Y6SbP2Te3 (C2/m) by r²SCAN+rVV10 -> interband imaginary permittivity ε″ at 0.5 eV 41, interband imaginary permittivity ε″ at 0.75 eV 19, interband imaginary permittivity ε″ at 1 eV 6.6, interband imaginary permittivity ε″ at 1.25 eV 4.2, interband imaginary permittivity ε″ at 1.5 eV 5.7, interband imaginary permittivity ε″ at 2 eV 6.6
Ti-W-Cr-Mn compound TiWCrMn (F-43m, no. 216) by r2SCAN meta-GGA -> interband imaginary permittivity ε″ at 3 eV 28, interband imaginary permittivity ε″ at 5 eV 19
Ac-Au-Ga compound AcAuGa6 (P4/mmm, no. 123) by r2SCAN meta-GGA -> interband imaginary permittivity ε″ at 0.5 eV 148, interband imaginary permittivity ε″ at 0.75 eV 73, interband imaginary permittivity ε″ at 1 eV 34, interband imaginary permittivity ε″ at 1.25 eV 23, interband imaginary permittivity ε″ at 1.5 eV 20, interband imaginary permittivity ε″ at 2 eV 25
palladium vanadium telluride (Pd3VTe4) (P-43m, no. 215) by r²SCAN+rVV10 -> interband imaginary permittivity ε″ at 3 eV 8.9, interband imaginary permittivity ε″ at 5 eV 4.1
NiZrSe2 (P2/m) by r2SCAN meta-GGA -> interband imaginary permittivity ε″ at 0.5 eV 23, interband imaginary permittivity ε″ at 0.75 eV 25, interband imaginary permittivity ε″ at 1 eV 24, interband imaginary permittivity ε″ at 1.25 eV 23, interband imaginary permittivity ε″ at 1.5 eV 17, interband imaginary permittivity ε″ at 2 eV 14
Sc-Mg-Ir-Ga compound ScMgIr2Ga2 (P-3m1, no. 164) by r2SCAN meta-GGA -> interband imaginary permittivity ε″ at 0.5 eV 20, interband imaginary permittivity ε″ at 0.75 eV 31, interband imaginary permittivity ε″ at 1 eV 30, interband imaginary permittivity ε″ at 1.25 eV 34, interband imaginary permittivity ε″ at 1.5 eV 35, interband imaginary permittivity ε″ at 2 eV 23
BaPdGe3 (Cmcm) by r2SCAN meta-GGA -> interband imaginary permittivity ε″ at 0.5 eV 69, interband imaginary permittivity ε″ at 0.75 eV 45, interband imaginary permittivity ε″ at 1 eV 30, interband imaginary permittivity ε″ at 1.25 eV 24, interband imaginary permittivity ε″ at 1.5 eV 17, interband imaginary permittivity ε″ at 2 eV 14
Bi1 O8 Sc2 Te1 (Cmmm, no. 65) by r2SCAN meta-GGA -> interband imaginary permittivity ε″ at 3 eV 1.6, interband imaginary permittivity ε″ at 5 eV 1.9
ScNi6Sn6 (P6/mmm) by r2SCAN meta-GGA -> interband imaginary permittivity ε″ at 0.5 eV 73, interband imaginary permittivity ε″ at 0.75 eV 31, interband imaginary permittivity ε″ at 1 eV 26, interband imaginary permittivity ε″ at 1.25 eV 25, interband imaginary permittivity ε″ at 1.5 eV 25, interband imaginary permittivity ε″ at 2 eV 22
Fe-Zn-Ga compound Fe2ZnGa (P4/mmm, no. 123) by r2SCAN meta-GGA -> interband imaginary permittivity ε″ at 0.5 eV 31, interband imaginary permittivity ε″ at 0.75 eV 22, interband imaginary permittivity ε″ at 1 eV 29, interband imaginary permittivity ε″ at 1.25 eV 27, interband imaginary permittivity ε″ at 1.5 eV 18, interband imaginary permittivity ε″ at 2 eV 19
Co-Ir compound Co4Ir (I4/m, no. 87) by r2SCAN meta-GGA -> interband imaginary permittivity ε″ at 0.5 eV 74, interband imaginary permittivity ε″ at 0.75 eV 48, interband imaginary permittivity ε″ at 1 eV 39, interband imaginary permittivity ε″ at 1.25 eV 33, interband imaginary permittivity ε″ at 1.5 eV 30, interband imaginary permittivity ε″ at 2 eV 25
Au3Sn2 (Fdd2) by r2SCAN meta-GGA -> interband imaginary permittivity ε″ at 3 eV 9.4, interband imaginary permittivity ε″ at 5 eV 4.7